DFT results

1. intermetallic MnFe (R-3m): PBEsol+DMFT maximum PM-phase persistent d-shell moment 1.963 μ_B, largest instantaneous d-electron local moment 2.678 μ_B
2. TiGeO4 (C2/m), (100) surface, 14.0 Å film: HSE06 calculated band gap 3.65 eV
3. intermetallic BaZn, thin (110)-oriented layer, ~11 Å thick, outermost Ba replaced by La: optB88-vdW E_vac − E_F 2.72 eV
4. ScOCl, I substituting for Cl in a sheet, 1 in 8: r2SCAN ΔE_sub 1.16 eV
5. intermetallic CaAu2In2, thin (100)-oriented layer, ca. 9 Å thick, in the ordered crystal's own setting, outermost In sites occupied by Si: r2SCAN E_vac − E_F 3.71 eV
6. BaZn3Ga (I4mm), neutral Zn vacancy (4-fold site), 25-atom cell: HSE06 density of electronic states g(E) within roughly 0.4 eV on either side of the Fermi level 0.452 states/eV per atom
7. sodium aluminum nitride NaAl11N12 (P1), short dopant–dopant distance: r2SCAN (remark: doubtful: the cell, or its vacuum, may be too small for this result) pair interaction energy (negative = attractive) -0.496 eV
8. GaSF (R3m), 2D sheet, number of layers: 1: rVV10 energy of cleavage 0.52 J/m²
9. ordered Mg0.5Hg0.5Te (100) surface (Pmn2_1), slab thickness = 4.6 Å: HSE06 average nearest-neighbor distance 2.732 Å, film thickness t from the outermost nuclear positions 2.865 Å, minimum distance between any two atoms 2.721 Å
10. intermetallic Nb2Ru3Al (P4/mmm): PET-OMat-S (machine-learned potential) C44 85.50 GPa, ν_VRH 0.338, longitudinal acoustic velocity (polycrystalline average) 5.899 km/s, polycrystalline transverse sound velocity 2.916 km/s, θ_D from elastic constants 392.9 K
11. chromium mononitride (11-20) surface (P6_3/mmc), slab thickness = 6.6 Å: r2SCAN (remark: doubtful) net magnetic moment μ 0.51 μB per atom
12. ordered GaP0.25As0.375Sb0.375 (Pm), neutral antisite As on the Ga sublattice (site 6 of 8), simulation box of 32 atoms: HSE06 calculated highest occupied to lowest unoccupied eigenvalue gap 0.000 eV
13. manganese nickel oxide MnNi2O4 (Fd-3m): r2SCAN (remark: doubtful: two programs disagree under PBEsol) net magnetic moment μ 1.00 μB per atom
14. BaAuZnIn (R3m), (11-20) surface, 6.8 Å film: PBEsol E_vac − E_F 2.89 eV
15. AlN (R3m), neutral N vacancy (site 1 of 5), 70-atom cell: r²SCAN+D4 net spin magnetisation per cell 1 μ_B, largest atomic spin magnetic moment 0.070 μ_B
16. CaLa2Pt2PdSn3 (Amm2): HSE06 (remark: doubtful: it includes the strain energy of another functional's geometry) E_form -1.11 eV atom⁻¹